Simulation summary

In$_{5}$AlP$_{2}$As$_{4}$ (P3m1, trigonal), antimony-for-phosphorus substitution (next to 3 Al and 1 In), 1 out of 8 by rev-vdW-DF2 => calculated E$_{LUMO}$ − E$_{HOMO}$ 0.000 eV
Hg4Zn3Se2Te5 (Cm), Li substituting for Hg (site 3 of 4), 1 in 12 by optB88-vdW => calculated E$_{LUMO}$ − E$_{HOMO}$ 0.000 eV
Al6C3N2 (R-3m), Fe substituting for Al (next to 3 C), 1 in 24 by optPBE-vdW (remark: doubtful: the moment doesn't fit the electron count, so bands are partly filled on this k-mesh) => calculated E$_{LUMO}$ − E$_{HOMO}$ 0.000 eV
LiNbO3-type zinc metastannate, rhenium-for-tin substitution, 1 out of 8 by HSE12s => calculated E$_{LUMO}$ − E$_{HOMO}$ 1.809 eV, net spin magnetisation per cell 3 μ_B, largest atomic spin magnetic moment 1.855 μ_B
In$_{2}$BiSbTe$_{4}$ (P2/m, monoclinic), iodine-for-tellurium substitution (next to 2 Bi, 3 In and 1 Sb), 1 out of 16 by HSE06 hybrid DFT => calculated E$_{LUMO}$ − E$_{HOMO}$ 0.000 eV
Ba3Sn5 (Cmcm) by HSE06 hybrid DFT => calculated E$_{LUMO}$ − E$_{HOMO}$ 0.000 eV
Mg3Nb6O11 (P-3m1), Si substituting for O (next to 1 Mg and 3 Nb), 1 in 22 by HSE06 hybrid DFT => calculated E$_{LUMO}$ − E$_{HOMO}$ 0.000 eV
InAl$_{3}$B$_{2}$As$_{6}$ (P1, triclinic) by DFT-LDA => calculated E$_{LUMO}$ − E$_{HOMO}$ 0.059 eV
Sn3Ge13 (Cm), In substituting for Sn (site 1 of 3), 1 in 6 by HSE06 hybrid DFT => calculated E$_{LUMO}$ − E$_{HOMO}$ 0.000 eV
WGa$_{4}$ (Im-3m, cubic) by r2SCAN+SOC => calculated E$_{LUMO}$ − E$_{HOMO}$ 0.000 eV
CaAuAs (P6$_{3}$mc, hexagonal), neutral vacant calcium site, 24 atoms per supercell by r2SCAN meta-GGA => calculated E$_{LUMO}$ − E$_{HOMO}$ 0.000 eV
Sn$_{4}$Ge$_{2}$S$_{3}$Te$_{3}$ (Pm, monoclinic), neutral interstitial hydrogen, 24 atoms per supercell by DFT (PBEsol) => calculated E$_{LUMO}$ − E$_{HOMO}$ 0.000 eV
Sn$_{2}$Ge$_{7}$Si$_{3}$ (Cm, monoclinic), bismuth-for-tin substitution (next to 3 Ge and 1 Si), 1 out of 6 by HSE06 hybrid DFT => calculated E$_{LUMO}$ − E$_{HOMO}$ 0.000 eV
CdSnSiO5 (C2/c), neutral Cd vacancy, 48-atom cell by DD-RSH-CAM => calculated E$_{LUMO}$ − E$_{HOMO}$ 3.699 eV, net spin magnetisation per cell 2 μ_B, largest atomic spin magnetic moment 0.913 μ_B
PtPdTe$_{2}$Se$_{2}$ (P2$_{1}$/c, monoclinic), bismuth-for-tellurium substitution, 1 out of 8 by SCAN+rVV10 => calculated E$_{LUMO}$ − E$_{HOMO}$ 0.000 eV
Ga$_{7}$NP$_{2}$As$_{4}$ (P1, triclinic), neutral vacant gallium site (site 4 of 7), 28 atoms per supercell by HSE06 hybrid DFT => calculated E$_{LUMO}$ − E$_{HOMO}$ 0.000 eV
vanadium oxydifluoride (VOF$_{2}$) (Pnn2, orthorhombic), nitrogen-for-oxygen substitution, 1 out of 8 by HSE06 hybrid DFT => calculated E$_{LUMO}$ − E$_{HOMO}$ 3.290 eV, net spin magnetisation per cell 7 μ_B, largest atomic spin magnetic moment 0.808 μ_B
zircon-type lutetium orthovanadate (I4$_{1}$/amd, tetragonal), hydrogen-for-oxygen substitution, 1 out of 24 by DFT (PBEsol) => calculated E$_{LUMO}$ − E$_{HOMO}$ 0.000 eV
Ac$_{2}$MnO$_{2}$Se$_{2}$ (P-1, triclinic), neutral vacant oxygen site, 28 atoms per supercell by DFT (PBEsol) => calculated E$_{LUMO}$ − E$_{HOMO}$ 0.158 eV
rutile tin dioxide, lithium-for-tin substitution, 1 out of 8 by PBEsol+SOC => calculated E$_{LUMO}$ − E$_{HOMO}$ 0.000 eV
Rb$_{3}$ScBr$_{6}$ (R-3, rhombohedral), selenium-for-bromine substitution, 1 out of 18 by DD-RSH-CAM => calculated E$_{LUMO}$ − E$_{HOMO}$ 3.714 eV, net spin magnetisation per cell 1 μ_B, largest atomic spin magnetic moment 0.542 μ_B
In2AlSb3 (Cm) by DFT-LDA => calculated E$_{LUMO}$ − E$_{HOMO}$ 0.029 eV
Bi2S3O12 (C2/c), Br substituting for O (site 1 of 6), 1 in 24 by GW (G0W0@r2SCAN) => calculated E$_{LUMO}$ − E$_{HOMO}$ 2.898 eV
InGaAlN$_{3}$ (Cc, monoclinic), silicon-for-nitrogen substitution (next to 1 Al, 2 Ga and 1 In), x_Si = 16.7% by WC => calculated E$_{LUMO}$ − E$_{HOMO}$ 0.000 eV